Task: estimate the BEEF-vdW result for tetragonal MgCu4Zn3 (space group P4/mmm, No. 123).
Answer: D(E) averaged from about 0.4 eV below to about 0.4 eV above EF 0.252 states/eV per atom

Q: What does LDA give for In5P4As (space group C2/m)?
A: The D(E) averaged from about 0.4 eV below to about 0.4 eV above EF is 0.494 states/eV per atom.